DFT results

[the RPA on the bulk modulus (on r2SCAN's orbitals)] zinc thiogallate [P-42m]: bulk modulus by the RPA = 59 GPa
[the RPA on the bulk modulus (on r2SCAN's orbitals)] Ti3Pt [Pm-3n]: bulk modulus by the RPA = 160 GPa